First-principles data

PBEsol run on Np (neptunium) [P4/nmm], +3.6% biaxial strain in the (001) plane finished: lowest optical-branch frequency at the BZ center (negative for an imaginary mode) = 42.15 cm^-1
SevenNet-0 (machine-learned potential) run on Na3AuTe2 [I4_132] finished: lowest optical-branch frequency at the BZ center (negative for an imaginary mode) = 21.98 cm^-1
SG4 run on LaGa2 [P6/mmm] finished: lowest optical-branch frequency at the BZ center (negative for an imaginary mode) = 66.64 cm^-1
PET-OMat-S+D3(BJ) (machine-learned potential) run on HfZr3S3Se5 [Cm] finished: lowest optical-branch frequency at the BZ center (negative for an imaginary mode) = 30.21 cm^-1
PET-OMat-S (machine-learned potential) run on Cr7Ni [Im-3m] finished: lowest optical-branch frequency at the BZ center (negative for an imaginary mode) = 67.08 cm^-1
HISS run on SrAg4Zn [P-6m2] finished: lowest optical-branch frequency at the BZ center (negative for an imaginary mode) = 55.18 cm^-1
MACE-MPA-0 (machine-learned potential) run on Ta3NbW2Cu2 [Pmm2] finished: lowest optical-branch frequency at the BZ center (negative for an imaginary mode) = 85.95 cm^-1
HSE06 run on La3Cu2 [I4/mmm] finished: lowest optical-branch frequency at the BZ center (negative for an imaginary mode) = 51.98 cm^-1
HSE06 run on Zr2Pt6B [Fm-3m] finished: lowest optical-branch frequency at the BZ center (negative for an imaginary mode) = 31.69 cm^-1
HSE06 run on CoNiGeSi3 [R3m] finished: lowest optical-branch frequency at the BZ center (negative for an imaginary mode) = 101.2 cm^-1
PET-OMAD-S (machine-learned potential) run on LaInGa [P6_3/mmc] finished: lowest optical-branch frequency at the BZ center (negative for an imaginary mode) = -62.71 cm^-1
PET-MAD-S 1.6 (machine-learned potential) run on RuPd4Zn5 [P4/mmm] finished: lowest optical-branch frequency at the BZ center (negative for an imaginary mode) = 60.85 cm^-1